DFT results

Q: What does DFT-r2SCAN give for boundary diffusion of the substitutional-Pt/Ni-site-vacancy pair along the Σ3 (111) symmetric tilt boundary with [1-10] tilt axis in CsCl-type NiAl (remark: not checked against measurements)?
A: The segregation energy referenced to the identical defect in bulk NiAl (negative values favor segregation) is -0.46 eV.